First-principles data

Y3ScC2Te2 [#156] by HSE06 -> density of states N(E) averaged over approximately E_F ± 0.2 eV 0.082 states/eV per atom